Computed values

At the r²SCAN level, Y2BiWO8 in Cmmm shows an interband ε2 (0.5 eV) of 0.00, an interband ε2 (0.75 eV) of 0.00, an interband ε2 (1 eV) of 0.03, an interband ε2 (1.25 eV) of 0.12, an interband ε2 (1.5 eV) of 0.35 and an interband ε2 (2 eV) of 1.3. At the r²SCAN level, BaPt2CuGa4 in R-3m shows an interband ε2 (3 eV) of 8.3 and an interband ε2 (5 eV) of 6.4. According to r²SCAN, La2MgPt3Zn4 in P-4m2 has an interband ε2 (0.5 eV) of 76, an interband ε2 (0.75 eV) of 58, an interband ε2 (1 eV) of 47, an interband ε2 (1.25 eV) of 29, an interband ε2 (1.5 eV) of 23 and an interband ε2 (2 eV) of 12. At the r²SCAN level, Mg2Pt4Cu2B in I4/mmm shows an interband ε2 (3 eV) of 12 and an interband ε2 (5 eV) of 5.9. At the r2SCAN+rVV10 level, K3AuI in P2_1/m shows an interband ε2 (0.5 eV) of 13, an interband ε2 (0.75 eV) of 11, an interband ε2 (1 eV) of 4.0, an interband ε2 (1.25 eV) of 4.0, an interband ε2 (1.5 eV) of 1.8 and an interband ε2 (2 eV) of 3.7. At the r²SCAN level, Ni2Zn3 in P4/mmm shows an interband ε2 (3 eV) of 8.8 and an interband ε2 (5 eV) of 7.5. According to r²SCAN, MgNi4Sn in F-43m has an interband ε2 (0.5 eV) of 123, an interband ε2 (0.75 eV) of 53, an interband ε2 (1 eV) of 48, an interband ε2 (1.25 eV) of 37, an interband ε2 (1.5 eV) of 23 and an interband ε2 (2 eV) of 13. According to r²SCAN, Ca2RhIn3 in P6_3/mmc has an interband ε2 (0.5 eV) of 51, an interband ε2 (0.75 eV) of 30, an interband ε2 (1 eV) of 26, an interband ε2 (1.25 eV) of 21, an interband ε2 (1.5 eV) of 26 and an interband ε2 (2 eV) of 20.